1. Zr2Mn3Ga intermetallic (R-3m), pressurized to 5 GPa: HSE calculated band gap 0.00 eV
2. CuIn4 (Im-3m): MS0 calculated band gap 0.00 eV
3. sodium carbide (Immm): HSE calculated band gap 4.74 eV
4. ordered Mo0.5W0.5Si2 (P4/nmm), (001) plane strained biaxially by +2%, remaining dimensions unchanged: TM calculated band gap 0.00 eV
5. antiperovskite Ca3SnO (Pm-3m), (110) biaxial strain, ε = +0.75%: WC calculated band gap 0.00 eV
6. RhCu5 (R32): OFR2 calculated band gap 0.00 eV
7. titanium ruthenium nickel silicide (TiRuNiSi3) (R3m): DFT-LDA calculated band gap 0.00 eV
8. W3Mo2Ru3 intermetallic (Pm), pressurized to 20 GPa: HSE calculated band gap 0.00 eV
9. SrMgAg2In2 (P-3m1), +0.5% biaxial strain in the (0001) plane: HSE12s calculated band gap 0.00 eV
10. nickel tantalum fluoride (NiTaF6) (Fm-3m): GGA-PBEsol calculated band gap 0.00 eV
11. Hg5ZnS3Se3 (P3m1): HSE calculated band gap 0.24 eV
12. Rb2SnSe2O8 (R-3m): evGW0@r²SCAN calculated band gap 5.75 eV
13. Ga3AlBSb5 (R3m): GGA-PBEsol calculated band gap 0.00 eV
14. zinc-blende beryllium sulfide (F-43m), (001) biaxial strain, ε = -2%: TPSS calculated band gap 3.02 eV; vs experiment: unstrained BeS (F-43m): band gap 5.5 eV
15. Y3GaAl3P7 (R3m): evGW0@r²SCAN calculated band gap 2.04 eV
16. orthorhombic calcium zirconate (Pnma), -0.8% [010] uniaxial strain: CAM-B3LYP calculated band gap 8.85 eV
17. PdZnO2 (R-3m), +5.4% shear strain between [1-100] and [0001]: SCAN+rVV10 calculated band gap 0.00 eV
18. molybdenum platinum silicide (MoPt3Si2) (P4/mmm): PBEsol+SOC calculated band gap 0.00 eV
19. Fe3Pt2PdNi2 (Pmmm): GGA-PBEsol calculated band gap 0.00 eV
20. tin dioxide (P2_1): r²SCAN calculated band gap 2.71 eV; vs experiment: SnO2 (P42/mnm): band gap 3.5 eV (n-type electrode)
21. CsCl-type neptunium monotelluride: HSE calculated band gap 0.00 eV
22. YSCl (Pmmn): rev-vdW-DF2 calculated band gap 2.77 eV
23. rhombohedral LaFeO3 (R-3c), -1% uniaxial strain along [11-20]: HSE (remark: doubtful) calculated band gap 1.90 eV
24. TiPt2Se5Te (Cm), in the unit cell of ZrPt2Se5Te: optB88-vdW calculated band gap 0.25 eV
25. tungsten hexachloride (R-3): r²SCAN+rVV10 calculated band gap 1.79 eV
26. Ir2AgZn5 (I4/mmm), -0.5% uniaxial strain along [100]: GGA-PBEsol calculated band gap 0.00 eV
27. Ni7Pd2 intermetallic (P-31m): optB88-vdW calculated band gap 0.00 eV
28. zinc hafnium oxide (Zn2Hf7O16) (R-3): HSE calculated band gap 4.88 eV
29. Rb3SbBr6 (Fm-3m), at 1.5 GPa: HSE06@PBE calculated band gap 3.55 eV
30. hafnium platinum selenide (HfPt2Se6) (C2/m), in the unit cell of TiPt2Se6: HSE06+D3(BJ) calculated band gap 0.66 eV
31. lithium disulfide (P6_3/mmc), (0001) biaxial strain, ε = +1.5%: HSE calculated band gap 2.35 eV
32. Mn2Fe5Pt intermetallic (Imm2), in the unit cell of Mn2Fe5Ni: HSE calculated band gap 0.00 eV